Computed values

Formula  Case  Theory  Remark  Result
S-adsorbed Si(100) (θ = 13.5 S/nm², clean starting surface: p(2×2), buckled dimers)  1.18 nm² supercell  r²SCAN+rVV10  a rebuilt layer, which a real surface needn't reach; from a provisional projection  mean ICOHP of the intact Si–Si back bonds before modification, for surface Si bonded to 1 S of the added atoms -5.20 eV; ICOHP_avg,after of retained Si–Si back bonds for surface Si coordinated by 1 added S -5.26 eV
initially bare Si-Co-Si-trilayer-terminated CoSi2(111) after adsorption of 0.9 Cl per nm²  1.10 nm² supercell  r²SCAN+rVV10  from a provisional projection  initial mean ICOHP of intact Co–Si backbonds, surface Co later bonded to 1 added Cl -2.06 eV; bond-averaged ICOHP for intact back bonds from surface Co with 1 added Cl to neighboring Si, after modification -1.79 eV